MGGAC gives the RuSeTe(010) surface [P21/c, monoclinic] (12.3 Å film) an electron affinity (EA) of 4.6 eV. GGA-PBEsol gives the ScSbO4(001) surface [P21/c, monoclinic] (7.9 Å film) an electron affinity (EA) of 4.8 eV.